Computed values

- Ba4CuCrO6 (space group Cmcm): PBE+U magnetic moment per atom 0.00 μB per atom
- FeSi-type MnSi: DFT (PBEsol) magnetic moment per atom 0.51 μB per atom [measured: saturation moment per atom = 0.2 μB (below Curie temperature)]
- VNbO<sub>4</sub> (space group Cmmm, orthorhombic): PBE+rVV10L magnetic moment per atom 0.30 μB per atom
- LiCr<sub>3</sub>O<sub>8</sub> (space group Pnnm, orthorhombic), uniaxially strained by +2% along [001]: r2SCAN+rVV10 (remark: not the ground state) magnetic moment per atom 0.25 μB per atom
- GdRuNiSi<sub>2</sub> (space group I-4m2, tetragonal), uniaxially strained by +0.75% along [001]: DFT (PBE) magnetic moment per atom 1.42 μB per atom
- Mn3AuZn2 (space group Cmmm): DFT (PBEsol) magnetic moment per atom 1.62 μB per atom
- TiAlI<sub>6</sub> (space group R3, rhombohedral), fixed TiCrI<sub>6</sub> cell: DFT-LDA magnetic moment per atom 0.12 μB per atom
- Li<sub>4</sub>MnF<sub>7</sub> (space group F-43m, cubic): DFT (r2SCAN) magnetic moment per atom 0.33 μB per atom